Calculated properties

Crystal	Symmetry	System	expt.	Theory	Remark	Result
orthorhombic MoPtNiAl3	Amm2, No. 38	fixed CoPtNiAl3 cell	-	DFT-PBEsol	-	density of states within about 0.2 eV of the Fermi level 0.550 states/eV per atom
B20 RuGe	P213	-0.75% biaxial strain in the (001) plane	-	MACE-MPA-0+D3(BJ) (machine-learned potential)	-	lowest optical phonon at the zone centre (negative if imaginary) 122.0 cm⁻¹
graphite (C)	P63/mmc, No. 194	-1% equibiaxial strain in (0001)	unstrained C (hexagonal graphite, P63/mmc): highest zone-centre phonon = 1588 cm⁻¹ (298 K, E1u mode, infrared-active, infrared reflectance)	GFN1-xTB (tight binding)	without LO-TO splitting	top optical phonon 1569 cm-1
tetragonal TiWTe8	P422, No. 89	-	-	PET-OMat-S (machine-learned potential)	-	lowest optical phonon at the zone centre (negative if imaginary) 64.44 cm⁻¹